Calculated properties

Ba-substituted m-phase Hf<sub>0.5</sub>Zr<sub>0.5</sub>O<sub>2</sub> (P21/c) with a Ba cation fraction of 3.12% and a compensating O-vacancy fraction of 1.56%, clamped to the polar phase's (001) plane at +3% biaxial strain, in its own lowest orientation, one quasi-random Zr16Hf15BaO63 cell; r²SCAN+rVV10; Born effective charge Z* of Ba (average): 2.88 e; Born effective charge Z* of Hf (average): 5.17 e; Born effective charge Z* of Zr (average): 5.22 e; Born effective charge Z* of O (average): -2.60 e